K3AuS2 (R-3c) was studied in r2SCAN+rVV10, where its calculated E_gap equals 2.88 eV.
Within GGA-PBE, Li2InGa2 (R-3m) is found to have a formation energy from the elements of -0.20 eV per atom.
AlSbO4 (P2/c) was studied in a calculation of effective masses (r2SCAN on HSE06's structure, without spin-orbit coupling), where its hole effective mass in the lightest direction equals 1.31 m_0, its hole effective mass in the heaviest direction equals 9.97 m_0, its vertical energy spacing from the valence band edge to the next band below equals 0.38 eV, its closest approach in energy of the next band to the lowest conduction band in the vicinity of the CBM equals 2.68 eV and its minimum energy spacing between the highest and second-highest valence bands near the band edge equals 0.08 eV.
NaSrBiF6 (P3) was studied in HSE, where its formation energy from the elements equals -3.10 eV per atom.